Computed values

CeCo5P3 (space group Pnma)
functional: r2SCAN meta-GGA
electrons per atom (filled shells, Ce 5d): 2.9
band centre from the valence band top (filled shells, Ce 5d): -3.75 eV
electrons per atom (filled shells, Ce 4f): 1.1
band centre from the valence band top (filled shells, Ce 4f): -1.23 eV
electrons per atom (filled shells, Co 3d): 7.9
band centre from the valence band top (filled shells, Co 3d): -2.35 eV

In2AlMoO6 (space group R3)
functional: r2SCAN+U
electrons per atom (filled shells, Mo 4d): 4.1
band centre from the valence band top (filled shells, Mo 4d): -2.54 eV
electrons per atom (filled shells, O 2p): 5.0
band centre from the valence band top (filled shells, O 2p): -3.62 eV

CsLuNiSe3 (space group P21/m)
functional: r2SCAN+rVV10
electrons per atom (filled shells, Cs 5p): 6.0
band centre from the valence band top (filled shells, Cs 5p): -8.53 eV
electrons per atom (filled shells, Lu 5d): 1.9
electrons per atom (filled shells, Lu 4f): 14
band centre from the valence band top (filled shells, Lu 4f): -4.41 eV
electrons per atom (filled shells, Ni 3d): 8.6

Ti3Ni3GeSi2 (space group P-62m, hexagonal)
functional: r2SCAN meta-GGA
electrons per atom (filled shells, Ge 4p): 3.4
band centre from the Fermi level (filled shells, Ge 4p): -3.83 eV
electrons per atom (filled shells, Si 3p): 3.2
band centre from the Fermi level (filled shells, Si 3p): -3.63 eV

C13H11N3OS (space group P-1)
functional: r2SCAN+rVV10
electrons per atom (filled shells, C 2p): 2.7
band centre from the valence band top (filled shells, C 2p): -5.26 eV
electrons per atom (filled shells, H 1s): 0.7
band centre from the valence band top (filled shells, H 1s): -6.29 eV
electrons per atom (filled shells, O 2p): 4.1
band centre from the valence band top (filled shells, O 2p): -5.93 eV

BaRhAsO6 (space group P312)
functional: r2SCAN meta-GGA
electrons per atom (filled shells, As 4p): 1.1
band centre from the valence band top (filled shells, As 4p): -5.75 eV
electrons per atom (filled shells, O 2p): 4.9
band centre from the valence band top (filled shells, O 2p): -3.18 eV

Sr2GdBiO6 (space group P21/c, monoclinic)
functional: r2SCAN meta-GGA
electrons per atom (filled shells, Gd 5d): 1.3
band centre from the valence band top (filled shells, Gd 5d): -2.11 eV
electrons per atom (filled shells, Gd 4f): 7.1
band centre from the valence band top (filled shells, Gd 4f): -1.80 eV
electrons per atom (filled shells, Bi 6s): 1.0
band centre from the valence band top (filled shells, Bi 6s): -8.19 eV

BaMn3(CO3)4 (space group R32)
functional: r2SCAN+U
electrons per atom (filled shells, O 2p): 4.9
band centre from the valence band top (filled shells, O 2p): -4.31 eV

Rb2InNpO6 (space group Fm-3m)
functional: r2SCAN meta-GGA
electrons per atom (filled shells, Np 6d): 1.8
band centre from the valence band top (filled shells, Np 6d): -2.90 eV
electrons per atom (filled shells, Np 5f): 3.5
band centre from the valence band top (filled shells, Np 5f): -2.03 eV
electrons per atom (filled shells, O 2p): 4.7
band centre from the valence band top (filled shells, O 2p): -1.79 eV

Pd8Pt2Sn (space group C2/m, monoclinic)
functional: r2SCAN meta-GGA
electrons per atom (filled shells, Pd 4d): 9.3
band centre from the Fermi level (filled shells, Pd 4d): -2.63 eV
electrons per atom (filled shells, Pt 5d): 9.0
band centre from the Fermi level (filled shells, Pt 5d): -2.88 eV
electrons per atom (filled shells, Sn 5s): 1.3
band centre from the Fermi level (filled shells, Sn 5s): -8.32 eV

NiPtRhO6 (space group P-31c, trigonal)
functional: r2SCAN+U
electrons per atom (filled shells, Ni 3d): 8.1
band centre from the Fermi level (filled shells, Ni 3d): -3.44 eV
electrons per atom (filled shells, Pt 5d): 7.4
band centre from the Fermi level (filled shells, Pt 5d): -4.64 eV
electrons per atom (filled shells, Rh 4d): 6.8
band centre from the Fermi level (filled shells, Rh 4d): -4.03 eV

C6H4Cl3NO2S (space group P21/c)
functional: r2SCAN+rVV10
electrons per atom (filled shells, C 2p): 2.8
band centre from the valence band top (filled shells, C 2p): -4.37 eV
electrons per atom (filled shells, H 1s): 0.7
band centre from the valence band top (filled shells, H 1s): -5.39 eV
electrons per atom (filled shells, O 2p): 4.7
band centre from the valence band top (filled shells, O 2p): -3.49 eV

Ca2Fe2O7 (space group Fd-3m, cubic)
functional: r2SCAN+U
electrons per atom (filled shells, Fe 3d): 5.6
band centre from the Fermi level (filled shells, Fe 3d): -5.98 eV
electrons per atom (filled shells, O 2p): 5.0
band centre from the Fermi level (filled shells, O 2p): -2.48 eV

L12 Ag3In
functional: r2SCAN meta-GGA
electrons per atom (filled shells, Ag 4d): 9.8
band centre from the Fermi level (filled shells, Ag 4d): -5.12 eV
electrons per atom (filled shells, In 5s): 1.4
band centre from the Fermi level (filled shells, In 5s): -5.97 eV
electrons per atom (filled shells, In 5p): 2.5
band centre from the Fermi level (filled shells, In 5p): -3.36 eV

RbSbClF3 (space group P-1)
functional: r2SCAN meta-GGA
electrons per atom (filled shells, Cl 3p): 5.6
band centre from the valence band top (filled shells, Cl 3p): -1.12 eV
electrons per atom (filled shells, F 2p): 5.6
band centre from the valence band top (filled shells, F 2p): -3.72 eV

Rb2TlI3 (space group C2/m)
functional: r2SCAN+rVV10
electrons per atom (filled shells, Rb 4p): 6.0
band centre from the valence band top (filled shells, Rb 4p): -9.82 eV
electrons per atom (filled shells, Tl 6s): 2.0
band centre from the valence band top (filled shells, Tl 6s): -3.60 eV
electrons per atom (filled shells, Tl 6p): 0.9
electrons per atom (filled shells, I 5p): 5.6